{"compound": "Cd₂Cu₂SiGe", "space_group": "P-6m2, no. 187", "method": "DFT-PBEsol", "volume per atom [Å³/atom]": 16.8}
{"compound": "SrTa₂S₄O₂", "space_group": "C2, no. 5", "method": "optB86b-vdW", "volume per atom [Å³/atom]": 20.2}
{"compound": "Al₂SnS", "space_group": "I-42d, no. 122", "method": "PET-MAD-S 1.6 (machine-learned potential)", "volume per atom [Å³/atom]": 24.6}
{"compound": "EuRhSi", "space_group": "P4/nmm", "method": "DFT-PBEsol", "volume per atom [Å³/atom]": 19.6}